First-principles data

## Sn2Ge3Se2TeS2 (#8)
DFT-PBEsol results
avg. distance from Te to its 6 NNs: 2.976 Å
avg. distance from S to its 6 NNs: 2.851 Å